First-principles data

Sn3MoO6 [P21] / r2SCAN+rVV10 / density ρ: 5.76 g/cm^3 / E_compound − E_competing phases: 218 meV/atom / E_coh per atom: 4.95 eV/atom
HfTi₂O₆ [C2/m] / HSE / computed band gap: 4.69 eV